DFT results

r2SCAN meta-GGA run on Ho₅Ni₂Bi (I4/mcm, tetragonal) finished: unscreened plasma frequency = 2.02 eV, root-mean-square Fermi velocity = 2.19 ×10⁵ m/s, resistivity–mean free path product (ρλ) = 28.9 ×10⁻¹⁶ Ω m², minimum plasma energy ħω_p = 1.94 eV, Drude plasma energy (maximum over directions) = 2.18 eV, electrical resistivity times electron mean free path (ρ·λ) for transport along the best axis = 26.9 ×10⁻¹⁶ Ω m²
r2SCAN meta-GGA run on Eu₃BeO₅ (Pnma, orthorhombic) finished: unscreened plasma frequency = 0.38 eV, root-mean-square Fermi velocity = 0.22 ×10⁵ m/s, resistivity–mean free path product (ρλ) = 84.0 ×10⁻¹⁶ Ω m², minimum plasma energy ħω_p = 0.24 eV, Drude plasma energy (maximum over directions) = 0.49 eV, electrical resistivity times electron mean free path (ρ·λ) for transport along the best axis = 51.9 ×10⁻¹⁶ Ω m²
r2SCAN meta-GGA run on skutterudite LaRu₄P₁₂ finished: unscreened plasma frequency = 1.55 eV, root-mean-square Fermi velocity = 2.12 ×10⁵ m/s, resistivity–mean free path product (ρλ) = 50.9 ×10⁻¹⁶ Ω m²
r2SCAN meta-GGA run on Cu8ZnIn3 (R3m) finished: unscreened plasma frequency = 6.80 eV, root-mean-square Fermi velocity = 9.06 ×10⁵ m/s, resistivity–mean free path product (ρλ) = 10.1 ×10⁻¹⁶ Ω m², minimum plasma energy ħω_p = 6.76 eV, Drude plasma energy (maximum over directions) = 6.88 eV, electrical resistivity times electron mean free path (ρ·λ) for transport along the best axis = 10.1 ×10⁻¹⁶ Ω m²
r2SCAN meta-GGA run on BaNiIrP₂ (I4̄m2, tetragonal) finished: unscreened plasma frequency = 4.40 eV, root-mean-square Fermi velocity = 4.62 ×10⁵ m/s, resistivity–mean free path product (ρλ) = 12.8 ×10⁻¹⁶ Ω m², minimum plasma energy ħω_p = 3.08 eV, Drude plasma energy (maximum over directions) = 4.92 eV, electrical resistivity times electron mean free path (ρ·λ) for transport along the best axis = 10.1 ×10⁻¹⁶ Ω m²
r2SCAN meta-GGA run on La₃NiIn (C2/m, monoclinic) finished: unscreened plasma frequency = 2.22 eV, root-mean-square Fermi velocity = 2.80 ×10⁵ m/s, resistivity–mean free path product (ρλ) = 29.4 ×10⁻¹⁶ Ω m², minimum plasma energy ħω_p = 2.06 eV, Drude plasma energy (maximum over directions) = 2.41 eV, electrical resistivity times electron mean free path (ρ·λ) for transport along the best axis = 24.9 ×10⁻¹⁶ Ω m²
r2SCAN+rVV10 run on La₄B₄Br₅ (C2/m, monoclinic) finished: unscreened plasma frequency = 1.66 eV, root-mean-square Fermi velocity = 7.17 ×10⁵ m/s, resistivity–mean free path product (ρλ) = 136 ×10⁻¹⁶ Ω m², minimum plasma energy ħω_p = 0.11 eV, Drude plasma energy (maximum over directions) = 2.84 eV, electrical resistivity times electron mean free path (ρ·λ) for transport along the best axis = 46.8 ×10⁻¹⁶ Ω m²
r2SCAN meta-GGA run on TiMn₄Ga (C2/m, monoclinic) finished: unscreened plasma frequency = 2.42 eV, root-mean-square Fermi velocity = 2.08 ×10⁵ m/s, resistivity–mean free path product (ρλ) = 19.4 ×10⁻¹⁶ Ω m², minimum plasma energy ħω_p = 1.91 eV, Drude plasma energy (maximum over directions) = 2.73 eV, electrical resistivity times electron mean free path (ρ·λ) for transport along the best axis = 16.2 ×10⁻¹⁶ Ω m²
r2SCAN meta-GGA run on ZrTa2Ga2 (P4/mbm) finished: unscreened plasma frequency = 4.34 eV, root-mean-square Fermi velocity = 4.86 ×10⁵ m/s, resistivity–mean free path product (ρλ) = 13.1 ×10⁻¹⁶ Ω m², minimum plasma energy ħω_p = 3.35 eV, Drude plasma energy (maximum over directions) = 5.84 eV, electrical resistivity times electron mean free path (ρ·λ) for transport along the best axis = 7.47 ×10⁻¹⁶ Ω m²
r2SCAN meta-GGA run on V₃Ru₃Pt₂ (Pmmm, orthorhombic) finished: unscreened plasma frequency = 4.86 eV, root-mean-square Fermi velocity = 4.61 ×10⁵ m/s, resistivity–mean free path product (ρλ) = 10.2 ×10⁻¹⁶ Ω m², minimum plasma energy ħω_p = 4.02 eV, Drude plasma energy (maximum over directions) = 5.28 eV, electrical resistivity times electron mean free path (ρ·λ) for transport along the best axis = 8.77 ×10⁻¹⁶ Ω m²
r2SCAN+rVV10 run on PdV₂Se₆ (C2/m, monoclinic) finished: unscreened plasma frequency = 1.88 eV, root-mean-square Fermi velocity = 3.28 ×10⁵ m/s, resistivity–mean free path product (ρλ) = 49.8 ×10⁻¹⁶ Ω m², minimum plasma energy ħω_p = 0.56 eV, Drude plasma energy (maximum over directions) = 2.89 eV, electrical resistivity times electron mean free path (ρ·λ) for transport along the best axis = 23.5 ×10⁻¹⁶ Ω m²
r2SCAN meta-GGA run on BaMg9Rh2 (I41/amd) finished: unscreened plasma frequency = 3.06 eV, root-mean-square Fermi velocity = 4.07 ×10⁵ m/s, resistivity–mean free path product (ρλ) = 23.0 ×10⁻¹⁶ Ω m², minimum plasma energy ħω_p = 2.96 eV, Drude plasma energy (maximum over directions) = 3.24 eV, electrical resistivity times electron mean free path (ρ·λ) for transport along the best axis = 21.1 ×10⁻¹⁶ Ω m²
r2SCAN meta-GGA run on Sc₃Au₄Zn (P4/mmm, tetragonal) finished: unscreened plasma frequency = 4.77 eV, root-mean-square Fermi velocity = 5.94 ×10⁵ m/s, resistivity–mean free path product (ρλ) = 13.4 ×10⁻¹⁶ Ω m², minimum plasma energy ħω_p = 4.07 eV, Drude plasma energy (maximum over directions) = 5.09 eV, electrical resistivity times electron mean free path (ρ·λ) for transport along the best axis = 12.0 ×10⁻¹⁶ Ω m²
r2SCAN meta-GGA run on La6Rh3Pt (P21/m) finished: unscreened plasma frequency = 1.97 eV, root-mean-square Fermi velocity = 2.40 ×10⁵ m/s, resistivity–mean free path product (ρλ) = 33.0 ×10⁻¹⁶ Ω m², minimum plasma energy ħω_p = 1.85 eV, Drude plasma energy (maximum over directions) = 2.19 eV, electrical resistivity times electron mean free path (ρ·λ) for transport along the best axis = 28.1 ×10⁻¹⁶ Ω m²
r2SCAN+rVV10 run on Ta3CSe3 (R-3) finished: unscreened plasma frequency = 1.61 eV, root-mean-square Fermi velocity = 2.16 ×10⁵ m/s, resistivity–mean free path product (ρλ) = 45.8 ×10⁻¹⁶ Ω m², minimum plasma energy ħω_p = 1.40 eV, Drude plasma energy (maximum over directions) = 1.70 eV, electrical resistivity times electron mean free path (ρ·λ) for transport along the best axis = 41.9 ×10⁻¹⁶ Ω m²
r2SCAN meta-GGA run on TiRhSi (P6̄2m, hexagonal) finished: unscreened plasma frequency = 2.43 eV, root-mean-square Fermi velocity = 2.06 ×10⁵ m/s, resistivity–mean free path product (ρλ) = 18.7 ×10⁻¹⁶ Ω m², minimum plasma energy ħω_p = 1.85 eV, Drude plasma energy (maximum over directions) = 3.31 eV, electrical resistivity times electron mean free path (ρ·λ) for transport along the best axis = 11.2 ×10⁻¹⁶ Ω m²
r2SCAN meta-GGA run on CoRhSe₄ (P2₁/c, monoclinic) finished: unscreened plasma frequency = 1.62 eV, root-mean-square Fermi velocity = 2.76 ×10⁵ m/s, resistivity–mean free path product (ρλ) = 57.0 ×10⁻¹⁶ Ω m², minimum plasma energy ħω_p = 1.48 eV, Drude plasma energy (maximum over directions) = 1.82 eV, electrical resistivity times electron mean free path (ρ·λ) for transport along the best axis = 47.2 ×10⁻¹⁶ Ω m²
r2SCAN meta-GGA run on Sc₄CSb₂ (I4/mmm, tetragonal) finished: unscreened plasma frequency = 2.64 eV, root-mean-square Fermi velocity = 2.82 ×10⁵ m/s, resistivity–mean free path product (ρλ) = 21.6 ×10⁻¹⁶ Ω m², minimum plasma energy ħω_p = 2.23 eV, Drude plasma energy (maximum over directions) = 2.82 eV, electrical resistivity times electron mean free path (ρ·λ) for transport along the best axis = 19.1 ×10⁻¹⁶ Ω m²
r2SCAN meta-GGA run on V₄CP₂N (P3̄m1, trigonal) finished: unscreened plasma frequency = 4.09 eV, root-mean-square Fermi velocity = 3.51 ×10⁵ m/s, resistivity–mean free path product (ρλ) = 11.0 ×10⁻¹⁶ Ω m², minimum plasma energy ħω_p = 4.07 eV, Drude plasma energy (maximum over directions) = 4.10 eV, electrical resistivity times electron mean free path (ρ·λ) for transport along the best axis = 10.4 ×10⁻¹⁶ Ω m²
r2SCAN meta-GGA run on Fe3CuAl4 (P4/mmm) finished: unscreened plasma frequency = 3.20 eV, root-mean-square Fermi velocity = 3.14 ×10⁵ m/s, resistivity–mean free path product (ρλ) = 16.9 ×10⁻¹⁶ Ω m², minimum plasma energy ħω_p = 2.05 eV, Drude plasma energy (maximum over directions) = 3.65 eV, electrical resistivity times electron mean free path (ρ·λ) for transport along the best axis = 13.7 ×10⁻¹⁶ Ω m²
r2SCAN meta-GGA run on Mg₂Cu₂In (C2/m, monoclinic) finished: unscreened plasma frequency = 6.55 eV, root-mean-square Fermi velocity = 10.4 ×10⁵ m/s, resistivity–mean free path product (ρλ) = 12.6 ×10⁻¹⁶ Ω m², minimum plasma energy ħω_p = 5.30 eV, Drude plasma energy (maximum over directions) = 7.72 eV, electrical resistivity times electron mean free path (ρ·λ) for transport along the best axis = 9.57 ×10⁻¹⁶ Ω m²
r2SCAN meta-GGA run on TiAuGa (Immm) finished: unscreened plasma frequency = 2.71 eV, root-mean-square Fermi velocity = 3.30 ×10⁵ m/s, resistivity–mean free path product (ρλ) = 24.8 ×10⁻¹⁶ Ω m², minimum plasma energy ħω_p = 1.99 eV, Drude plasma energy (maximum over directions) = 3.58 eV, electrical resistivity times electron mean free path (ρ·λ) for transport along the best axis = 15.4 ×10⁻¹⁶ Ω m²
r2SCAN meta-GGA run on SmZn₅ (P6/mmm, hexagonal) finished: unscreened plasma frequency = 4.78 eV, root-mean-square Fermi velocity = 6.94 ×10⁵ m/s, resistivity–mean free path product (ρλ) = 15.7 ×10⁻¹⁶ Ω m², minimum plasma energy ħω_p = 4.53 eV, Drude plasma energy (maximum over directions) = 5.25 eV, electrical resistivity times electron mean free path (ρ·λ) for transport along the best axis = 13.8 ×10⁻¹⁶ Ω m²
r2SCAN meta-GGA run on VCoNi₆ (Amm2, orthorhombic) finished: unscreened plasma frequency = 3.28 eV, root-mean-square Fermi velocity = 2.28 ×10⁵ m/s, resistivity–mean free path product (ρλ) = 12.9 ×10⁻¹⁶ Ω m², minimum plasma energy ħω_p = 3.24 eV, Drude plasma energy (maximum over directions) = 3.30 eV, electrical resistivity times electron mean free path (ρ·λ) for transport along the best axis = 12.5 ×10⁻¹⁶ Ω m²
r2SCAN meta-GGA run on Sc3ZrCu8 (P3m1) finished: unscreened plasma frequency = 3.38 eV, root-mean-square Fermi velocity = 2.97 ×10⁵ m/s, resistivity–mean free path product (ρλ) = 13.6 ×10⁻¹⁶ Ω m², minimum plasma energy ħω_p = 2.99 eV, Drude plasma energy (maximum over directions) = 3.56 eV, electrical resistivity times electron mean free path (ρ·λ) for transport along the best axis = 12.2 ×10⁻¹⁶ Ω m²
r2SCAN meta-GGA run on SrNiCu3 (Cmcm) finished: unscreened plasma frequency = 3.51 eV, root-mean-square Fermi velocity = 4.22 ×10⁵ m/s, resistivity–mean free path product (ρλ) = 18.0 ×10⁻¹⁶ Ω m², minimum plasma energy ħω_p = 3.24 eV, Drude plasma energy (maximum over directions) = 3.99 eV, electrical resistivity times electron mean free path (ρ·λ) for transport along the best axis = 13.9 ×10⁻¹⁶ Ω m²
r2SCAN meta-GGA run on BaSi (Cmcm) finished: unscreened plasma frequency = 1.74 eV, root-mean-square Fermi velocity = 3.84 ×10⁵ m/s, resistivity–mean free path product (ρλ) = 73.4 ×10⁻¹⁶ Ω m², minimum plasma energy ħω_p = 1.10 eV, Drude plasma energy (maximum over directions) = 2.49 eV, electrical resistivity times electron mean free path (ρ·λ) for transport along the best axis = 41.3 ×10⁻¹⁶ Ω m²
r2SCAN meta-GGA run on CaPt2Al5 (Immm) finished: unscreened plasma frequency = 5.05 eV, root-mean-square Fermi velocity = 8.22 ×10⁵ m/s, resistivity–mean free path product (ρλ) = 16.9 ×10⁻¹⁶ Ω m², minimum plasma energy ħω_p = 4.69 eV, Drude plasma energy (maximum over directions) = 5.58 eV, electrical resistivity times electron mean free path (ρ·λ) for transport along the best axis = 13.6 ×10⁻¹⁶ Ω m²
r2SCAN meta-GGA run on HfRuPtCu (Pmmm) finished: unscreened plasma frequency = 4.20 eV, root-mean-square Fermi velocity = 3.68 ×10⁵ m/s, resistivity–mean free path product (ρλ) = 11.6 ×10⁻¹⁶ Ω m², minimum plasma energy ħω_p = 3.48 eV, Drude plasma energy (maximum over directions) = 4.82 eV, electrical resistivity times electron mean free path (ρ·λ) for transport along the best axis = 9.06 ×10⁻¹⁶ Ω m²
r2SCAN meta-GGA run on LaMnCuC (P4/nmm) finished: unscreened plasma frequency = 1.50 eV, root-mean-square Fermi velocity = 2.17 ×10⁵ m/s, resistivity–mean free path product (ρλ) = 51.6 ×10⁻¹⁶ Ω m², minimum plasma energy ħω_p = 0.99 eV, Drude plasma energy (maximum over directions) = 1.70 eV, electrical resistivity times electron mean free path (ρ·λ) for transport along the best axis = 42.2 ×10⁻¹⁶ Ω m²
r2SCAN meta-GGA run on RbMn₅Se₈ (C2/m, monoclinic) finished: unscreened plasma frequency = 1.59 eV, root-mean-square Fermi velocity = 2.17 ×10⁵ m/s, resistivity–mean free path product (ρλ) = 48.3 ×10⁻¹⁶ Ω m², minimum plasma energy ħω_p = 1.28 eV, Drude plasma energy (maximum over directions) = 1.95 eV, electrical resistivity times electron mean free path (ρ·λ) for transport along the best axis = 37.8 ×10⁻¹⁶ Ω m²
r2SCAN meta-GGA run on Zr₆Zn₅Al (Immm, orthorhombic) finished: unscreened plasma frequency = 2.89 eV, root-mean-square Fermi velocity = 3.29 ×10⁵ m/s, resistivity–mean free path product (ρλ) = 20.9 ×10⁻¹⁶ Ω m², minimum plasma energy ħω_p = 2.80 eV, Drude plasma energy (maximum over directions) = 2.97 eV, electrical resistivity times electron mean free path (ρ·λ) for transport along the best axis = 20.1 ×10⁻¹⁶ Ω m²